Calculated properties

According to r²SCAN, Mn1 Ni4 Zn3 (#166) has a shear modulus of 67 GPa and a Young's modulus of 176 GPa.
At the r²SCAN level, Al1 Fe1 Zr1 (#63) shows a shear modulus of 79 GPa and a Young's modulus of 192 GPa.
At the r²SCAN+U level, wolframite-type MnMoO4 shows a shear modulus of 40 GPa and a Young's modulus of 109 GPa.
According to r²SCAN, B1 N3 Zr4 (#12) has a shear modulus of 163 GPa and a Young's modulus of 396 GPa.
At the r²SCAN level, Ga2 O2 Sc5 (#74) shows a shear modulus of 47 GPa and a Young's modulus of 121 GPa.
At the r²SCAN level, Al2 Li3 Ni4 (#164) shows a shear modulus of 63 GPa and a Young's modulus of 156 GPa.
According to r²SCAN+U, GdMn2O5 (Pbam) has a shear modulus of 87 GPa and a Young's modulus of 223 GPa.
According to r²SCAN, P1 Si31 Y16 (#42) has a shear modulus of 37 GPa and a Young's modulus of 96 GPa.